DFT results

We ran GGA-PBEsol on CoRu3Ti3W in #99 and found that its bulk modulus B0 is 234 GPa. When Ni7Ta6 in #166 is calculated with EAM (force field), the bulk modulus B0 is 163 GPa. We ran PET-MAD-S 1.6 (machine-learned potential) on ordered Pt2CdIn0.5Ga0.5 in #123 and found that its bulk modulus B0 is 144 GPa. When Co2Cu2Ni in #2 (P-1 atomic arrangement with 61% mixed pairs) is calculated with EAM (force field), the bulk modulus B0 is 155 GPa. When MoBiF6 in R-3 is calculated with MACE-MPA-0 (machine-learned potential), the bulk modulus B0 is 12 GPa. We ran MACE-MPA-0 (machine-learned potential) on AlAs3In5Sb3 in #156 (in the unit cell of Ga5AlSb3As3) and found that its bulk modulus B0 is 98 GPa. When AlAuCu2 in #123 (in the unit cell of PdCu2Al) is calculated with EAM (force field) (remark: doubtful: it relaxed to a cell whose proportions differ from the given one's by over 8%), the bulk modulus B0 is 105 GPa. When RuIrCo6 in Pmm2 is calculated with MACE-MPA-0 (machine-learned potential), the bulk modulus B0 is 224 GPa. We ran PET-MAD-S 1.6 (machine-learned potential) on Al2Mg3Pd4 in #164 and found that its bulk modulus B0 is 107 GPa. When Cr2TiV5 in #139 is calculated with MACE-MPA-0 (machine-learned potential), the bulk modulus B0 is 187 GPa. We ran SG4 on CuPt5Si in #123 (in the unit cell of Pt5AgSi) and found that its bulk modulus B0 is 198 GPa. We ran MACE-MPA-0 (machine-learned potential) on Sc2Te3 in #167 and found that its bulk modulus B0 is 45 GPa. When Al4In2LuY in #123 is calculated with GGA-PBEsol, the bulk modulus B0 is 75 GPa. We ran MACE-MPA-0 (machine-learned potential) on WAl4 in I4/m (remark: doubtful: the cell is unstable against strain in DFT) and found that its bulk modulus B0 is 165 GPa. We ran SevenNet-l3i5 (machine-learned potential) on Al4CN2S in #121 and found that its bulk modulus B0 is 153 GPa. We ran PET-OMat-S (machine-learned potential) on MnFe4Pt15 in P4/mmm and found that its bulk modulus B0 is 201 GPa.